First-principles data

F-terminated α-Al$_{2}$O$_{3}$(0001) (10.2 F/nm²), reaction Al* + 3 F* + 2 Zn(C2H5)2(g) → Al vacancy + AlF(C2H5)2(g) + 2 ZnF(C2H5)(g) at a top Al atom (originally bonded to 3 F and 3 O), in a rebuilt form of the surface, 1.37 nm² cell by HSE06-D3(BJ)//r2SCAN+rVV10 (remark: r2SCAN+rVV10 missed its lab check on which materials etch; the starting site has a lower form; the surface has many rebuilt forms, and lower ones may exist) → ΔE$_{rxn}$ per atom removed (overall reaction) 5.85 eV
HfF$_{4}$ (100), reaction Hf* + 4 F* + 2 C2H6(g) → Hf vacancy + HfF2(C2H5)2(g) + 2 HF(g) at a top Hf atom (originally bonded to 6 F), 1.52 nm² cell by HSE06-D3(BJ)//r2SCAN+rVV10 (remark: r2SCAN+rVV10 missed its lab check on which materials etch) → ΔE$_{rxn}$ per atom removed (overall reaction) 7.85 eV
NiCl$_{2}$ bulk (R-3m), etch reaction NiCl2(s) + 2 CH4(g) → Ni(CH3)2(g) + 2 HCl(g) by ωB97M-V//r2SCAN+rVV10 (remark: only r2SCAN+rVV10 has a lab check's verdict; another spin state is close in energy) → ΔE$_{rxn}$ per atom removed (overall reaction) 6.43 eV
fluorinated (010)-oriented beta-phase Ga$_{2}$O$_{3}$, fluorine areal density 11.6×10¹⁴ cm⁻², reaction Ga* + 3 F* + 2 NH3(g) → Ga vacancy + GaF3(NH3)2(g) at a top Ga atom (originally bonded to 3 F and 2 O), 1.37 nm² cell by r2SCAN+rVV10 (remark: not checked against measurements; the surface is metastable, as it has a lower form) → ΔE$_{rxn}$ per atom removed (overall reaction) 2.22 eV
amorphous AlF3, reaction Al* + 3 F* + HCOOH(g) → Al vacancy + AlF2(HCOO)(g) + HF(g) at a top Al atom (originally bonded to 5 F), 1.39 nm² cell by RPBE//r2SCAN+rVV10 (remark: r2SCAN+rVV10 missed its lab check on which materials etch; one site of one small amorphous model) → ΔE$_{rxn}$ per atom removed (overall reaction) 2.26 eV
InF3(01-12), reaction In* + 3 F* + CH4(g) → In vacancy + InF2(CH3)(g) + HF(g) at a top In atom (originally bonded to 6 F), 1.17 nm² cell by rev-vdW-DF2//r2SCAN+rVV10 (remark: r2SCAN+rVV10 missed its lab check on which materials etch) → ΔE$_{rxn}$ per atom removed (overall reaction) 4.63 eV
In$_{2}$O$_{3}$ bulk (Ia-3), etch reaction 1/2 In2O3(s) + 3 Hdmae(g) → In(dmae)3(g) + 1.5 H2O(g) (dmae = 2-dimethylaminoethoxide) by ωB97M-V//r2SCAN+rVV10 (remark: only r2SCAN+rVV10 has a lab check's verdict) → ΔE$_{rxn}$ per atom removed (overall reaction) 0.85 eV
fluorinated wurtzite ZnO(10$\bar{1}$0) with 11.9 F/nm², reaction Zn* + 2 F* + 2 Sn(acac)2(g) → Zn vacancy + Zn(acac)2(g) + 2 SnF(acac)(g) at a top Zn atom (originally bonded to 4 F and 1 O), 1.34 nm² cell by RPBE//r2SCAN+rVV10 (remark: r2SCAN+rVV10 missed its lab check on which materials etch; the surface is metastable, as it has a lower form) → ΔE$_{rxn}$ per atom removed (overall reaction) -0.25 eV
5-fold site on the ScF$_{3}$(100) surface, reaction Sc* + 3 F* + Ga(NMe2)3(g) → Sc vacancy + ScF2(NMe2)(g) + GaF(NMe2)2(g) at a top Sc atom (originally bonded to 5 F), 1.62 nm² cell by RPBE//r2SCAN+rVV10 (remark: r2SCAN+rVV10 missed its lab check on which materials etch; the vacancy's form may be peculiar to r2SCAN+rVV10) → ΔE$_{rxn}$ per atom removed (overall reaction) 4.95 eV
ZnF$_{2}$ (110), reaction Zn* + 2 F* + HBr(g) → Zn vacancy + ZnFBr(g) + HF(g) at a top Zn atom (originally bonded to 5 F), 1.65 nm² cell by RPBE//r2SCAN+rVV10 (remark: r2SCAN+rVV10 missed its lab check on which materials etch) → ΔE$_{rxn}$ per atom removed (overall reaction) 1.03 eV
amorphous HfO$_{2}$ with 6.7×10¹⁴ F atoms/cm², reaction Hf* + 4 F* + 2 HCl(g) → Hf vacancy + HfF2Cl2(g) + 2 HF(g) at a top Hf atom (originally bonded to 5 F and 1 O), 1.19 nm² cell by rev-vdW-DF2//r2SCAN+rVV10 (remark: r2SCAN+rVV10 missed its lab check on which materials etch; one patch of a glass that a learned potential made; the surface is metastable, as it has a lower form) → ΔE$_{rxn}$ per atom removed (overall reaction) 3.82 eV
bulk LaF3 (P-3c1), etch reaction LaF3(s) + 3 CH3OH(g) → La(OCH3)3(g) + 3 HF(g) by HSE06-D3(BJ)//r2SCAN+rVV10 (remark: only r2SCAN+rVV10 has a lab check's verdict) → ΔE$_{rxn}$ per atom removed (overall reaction) 6.26 eV
ZrF$_{4}$ bulk (C2/c), etch reaction ZrF4(s) + 2 NH3(g) → ZrF2(NH2)2(g) + 2 HF(g) by ωB97M-V//r2SCAN+rVV10 (remark: only r2SCAN+rVV10 has a lab check's verdict) → ΔE$_{rxn}$ per atom removed (overall reaction) 5.09 eV
a-HfF$_{4}$, reaction Hf* + 4 F* + 3 Zn(C2H5)2(g) → Hf vacancy + HfF(C2H5)3(g) + 3 ZnF(C2H5)(g) at a top Hf atom (originally bonded to 6 F), 1.39 nm² cell by ωB97M-V//r2SCAN+rVV10 (remark: r2SCAN+rVV10 missed its lab check on which materials etch; one site of one small amorphous model) → ΔE$_{rxn}$ per atom removed (overall reaction) 6.59 eV
MgCl$_{2}$ (10$\bar{1}$4), reaction Mg* + 2 Cl* + Hhfac(g) → Mg vacancy + MgCl(hfac)(g) + HCl(g) at a top Mg atom (originally bonded to 5 Cl), 1.56 nm² cell by rev-vdW-DF2//r2SCAN+rVV10 (remark: r2SCAN+rVV10 missed its lab check on which materials etch) → ΔE$_{rxn}$ per atom removed (overall reaction) 2.42 eV
anatase TiO$_{2}$(101) covered with 10.3 F per nm², reaction Ti* + 4 F* + 3 HCl(g) → Ti vacancy + TiFCl3(g) + 3 HF(g) at a top Ti atom (originally bonded to 4 O and 2 F), 1.16 nm² cell by RPBE//r2SCAN+rVV10 (remark: r2SCAN+rVV10 missed its lab check on which materials etch) → ΔE$_{rxn}$ per atom removed (overall reaction) 1.93 eV
SnF$_{4}$ (001), reaction Sn* + 4 F* + CH4(g) → Sn vacancy + SnF3(CH3)(g) + HF(g) at a top Sn atom (originally bonded to 6 F), 1.65 nm² cell by ωB97M-V//r2SCAN+rVV10 (remark: r2SCAN+rVV10 missed its lab check on which materials etch) → ΔE$_{rxn}$ per atom removed (overall reaction) 4.50 eV
5-fold site on the GaF$_{3}$(01$\bar{1}$2) surface, reaction Ga* + 3 F* + HNMe2(g) → Ga vacancy + GaF2(NMe2)(g) + HF(g) at a top Ga atom (originally bonded to 5 F), 2.01 nm² cell by RPBE//r2SCAN+rVV10 (remark: r2SCAN+rVV10 missed its lab check on which materials etch) → ΔE$_{rxn}$ per atom removed (overall reaction) 2.60 eV
fluorine-terminated m-ZrO$_{2}$($\bar{1}$11) with a F surface density of 18.0 nm⁻², reaction Zr* + 4 F* + 3 CH4(g) → Zr vacancy + ZrF(CH3)3(g) + 3 HF(g) at a top Zr atom (originally bonded to already come out onto the surface, 6.4 Å from its site, and has 6 F), in a rebuilt form of the surface, 1.33 nm² cell by HSE06-D3(BJ)//r2SCAN+rVV10 (remark: r2SCAN+rVV10 missed its lab check on which materials etch; the surface has many rebuilt forms, and lower ones may exist; the surface is metastable, as it has a lower form) → ΔE$_{rxn}$ per atom removed (overall reaction) 9.52 eV
bare bixbyite Y2O3(111), reaction Y* + 3 HCOOH(g) → Y vacancy holding 3 H + Y(HCOO)3(g) at a top Y atom (originally bonded to 5 O), 1.94 nm² cell by RPBE//r2SCAN+rVV10 (remark: r2SCAN+rVV10 missed its lab check on which materials etch) → ΔE$_{rxn}$ per atom removed (overall reaction) -0.99 eV